| formula | symmetry | functional | result |
|---|---|---|---|
| I1 O5 Ta1 | Pm | HSE06 | calculated band gap 2.29 eV |
| Ge1 Mo1 Si1 | I4mm | r2SCAN | magnetic moment 0.00 μB/atom |